First-principles data

monoclinic ordered CdSiAs0.5P1.5 (space group #5) by DFT (LDA) (remark: doubtful: it includes the strain energy of another functional's geometry) → ΔE_mix vs. I-42d CdSiP2 and I-42d CdSiAs2 2.834 meV atom⁻¹
CdSiAsP (space group I212121) by PET-OMAD-S (machine-learned potential) → ΔE_mix vs. I-42d CdSiP2 and I-42d CdSiAs2 5.331 meV atom⁻¹